{"formula": "cubic Fe(100)/cubic NaI(100) contact", "xc": "r2SCAN+rVV10 with HSE06 band edges", "remark": "this method failed a lab check: a barrier's change between two metals on one substrate", "n-type Schottky barrier [eV]": 1.27, "p-type Schottky barrier [eV]": 3.20}
{"formula": "orthorhombic Co2Si(001)/hexagonal GaS(0001) contact", "xc": "r2SCAN+rVV10 with HSE06 band edges", "remark": "this method failed a lab check: a barrier's change between two metals on one substrate", "n-type Schottky barrier [eV]": 0.65, "p-type Schottky barrier [eV]": 1.63}
{"formula": "VPd3 contact on Si(001)", "xc": "r2SCAN with HSE06 band edges", "remark": "this method failed its lab check", "n-type Schottky barrier [eV]": 0.67, "p-type Schottky barrier [eV]": 0.44}
{"formula": "1L-SnSe contacted by VTe2", "xc": "r2SCAN+rVV10 with HSE06 band edges", "remark": "this method failed a lab check: a barrier's change between two contacts, against spectra", "n-type Schottky barrier [eV]": 1.341, "p-type Schottky barrier [eV]": 0.204}
{"formula": "TiN contact on InAs(001)", "xc": "r2SCAN with HSE06 band edges", "remark": "this method failed a lab check: a barrier's change between two contacts on one III–V crystal; this method failed a lab check: a barrier's change between two nitrides or other such compounds on Si or Ge", "n-type Schottky barrier [eV]": -0.48, "p-type Schottky barrier [eV]": 0.73}
{"formula": "cubic Mo(111)/trigonal CaCd2As2(0001) contact", "xc": "r2SCAN+rVV10 with HSE06 band edges", "remark": "this method failed a lab check: a barrier's change between two metals on one substrate", "n-type Schottky barrier [eV]": 0.59, "p-type Schottky barrier [eV]": 0.32}
{"formula": "ScCu contact on AlSb(001)", "xc": "r2SCAN with HSE06 band edges", "remark": "this method failed its lab check", "n-type Schottky barrier [eV]": 0.49, "p-type Schottky barrier [eV]": 1.08}
{"formula": "I4/mcm Pt3Ge(101) on R-3m YOF(0001)", "xc": "r2SCAN+rVV10 with HSE06 band edges", "remark": "this method failed a lab check: a barrier's change between two metals on one substrate", "n-type Schottky barrier [eV]": 3.55, "p-type Schottky barrier [eV]": 3.11}
{"formula": "cubic Ti3InN(110)/hexagonal MoS2(0001) contact", "xc": "r2SCAN+rVV10 with HSE06 band edges", "remark": "this method failed a lab check: a barrier's change between two metals on one substrate", "n-type Schottky barrier [eV]": 0.71, "p-type Schottky barrier [eV]": 0.74}
{"formula": "hexagonal Hf(0001)/rhombohedral LaAlO3(0001) contact", "xc": "r2SCAN+rVV10 with HSE06 band edges", "remark": "this method failed a lab check: a barrier's change between two metals on one substrate", "n-type Schottky barrier [eV]": 1.20, "p-type Schottky barrier [eV]": 4.05}
{"formula": "Ru contact on GaN(0001)", "xc": "r2SCAN with HSE06 band edges", "remark": "this method failed its lab check", "n-type Schottky barrier [eV]": 1.63, "p-type Schottky barrier [eV]": 1.53, "observed": "Ru on GaN: Schottky barrier for electrons = 1.04 eV (n-type, Pt/Ru bilayer contact, C-V)"}
{"formula": "tellurium replacing silicon at the interface between NiSi2(001) and Si(001)", "case": "1.69×10¹⁴/cm²", "xc": "HSE06", "remark": "a lone dopant may differ; an idealized interface; the same calculation in r2SCAN failed its lab check", "ΦBn [eV]": 0.09, "p-type SBH [eV]": 1.06}
{"formula": "YSe on 4H-SiC(000-1)", "xc": "r2SCAN with HSE06 band edges", "remark": "this method failed its lab check", "n-type Schottky barrier [eV]": 2.63, "p-type Schottky barrier [eV]": 0.51}
{"formula": "cubic RhSi(100)/hexagonal CdSe(11-20) contact", "xc": "r2SCAN+rVV10 with HSE06 band edges", "remark": "this method failed a lab check: a barrier's change between two metals on one substrate", "n-type Schottky barrier [eV]": 0.21, "p-type Schottky barrier [eV]": 1.25}
{"formula": "cubic LaRu2(110)/rhombohedral BiFeO3(11-20) contact", "xc": "r2SCAN+rVV10 with HSE06 band edges", "remark": "this method failed a lab check: a barrier's change between two metals on one substrate", "n-type Schottky barrier [eV]": 0.92, "p-type Schottky barrier [eV]": 2.46}
{"formula": "Y in place of Ni at the interface of NiSi2(111) on Si(111), type B", "case": "1.95×10¹⁴ per cm²", "xc": "r2SCAN", "remark": "another sort of site lies lower; the Fermi level reaches a band edge; a lone dopant may differ; an idealized interface; this method failed its lab check", "ΦBn [eV]": 0.02, "p-type SBH [eV]": 0.76}